Simulation summary

Formula	Symmetry	System	Theory	Result
tetragonal Mg₃O₄Zn(110) surface	P4/mmm, No. 123	4.2 Å film	PBEsol	ionization energy 4.89 eV
monoclinic Ca₅Sr(100) surface	C2/m, No. 12	9.7 Å film	PBEsol	density of states N(E) averaged over approximately EF ± 0.2 eV 0.929 states/eV per atom